Computed values

crystal & method & remark & result \\
\hline
Ni4B3/BeTe (001) metal-semiconductor junction & r2SCAN with HSE06 band edges & this method failed its lab check & electron barrier 1.55 eV; hole barrier 0.86 eV \\
Ga0.1875Al0.8125Sb/Al0.625In0.375As heterostructure, strained to AlAs0.4375Sb0.5625 (001) & HSE06 + SOC & - & electron barrier from the first layer into the second -0.332 eV; hole barrier from the first layer into the second 0.708 eV; calculated first layer's gap 1.109 eV; calculated second layer's gap 1.486 eV \\
MAX-phase V2GaC (0001)/tetragonal RbAgO (101) interface & r2SCAN+rVV10 with HSE06 band edges & this method failed a lab check: a barrier's change between two metals on one substrate & electron barrier 0.80 eV; hole barrier 2.09 eV \\
trigonal Ge2Sb2Te5 (0001) grown on trigonal Te (10-10) & r2SCAN+rVV10 with HSE06 band edges & - & valence offset (film less substrate) 0.05 eV; conduction offset (film less substrate) -0.03 eV \\
cubic AlP (110) grown on cubic SiC2N4 (110) & r2SCAN+rVV10 with HSE06 band edges & - & valence offset (film less substrate) 1.57 eV; conduction offset (film less substrate) -1.73 eV \\
NbIr/AlGaN2 (000-1) metal-semiconductor junction & r2SCAN & - & interface energy 0.48 J/m² \\
rhombohedral B (10-11) grown on orthorhombic LiB3O5 (210) & r2SCAN+rVV10 with HSE06 band edges & - & valence offset (film less substrate) 4.30 eV; conduction offset (film less substrate) -2.07 eV \\
a-Ta0.7Al0.3O2.2 gate dielectric on 4H-SiC & r2SCAN with hybrid band edges & a learned potential made the glass & hole barrier 2.635 eV \\
a-AlGaO3 gate dielectric on Ge & dielectric-dependent PBE0 & a learned potential made the glass; this method failed its lab check & calculated insulator gap 5.827 eV \\
film of Ta (110) on HfN (001) (rock salt type) & r2SCAN+rVV10 & - & work of separation 3.31 J/m²; work of adhesion (at most twice the metal's surface energy) 3.31 J/m²; contact angle 81 degrees; spacing 2.23 Å \\
tetragonal Na2HgO2 (001) grown on chalcopyrite AgInTe2 (001) & r2SCAN+rVV10 with HSE06 band edges & - & valence offset (film less substrate) 0.32 eV; conduction offset (film less substrate) 2.31 eV \\
hexagonal Nb3Te4 (10-10) grown on face-centered cubic Rh (110) & r2SCAN+rVV10 & - & work of separation 2.99 J/m²; shortest distance across 2.58 Å; contact potential -0.76 eV \\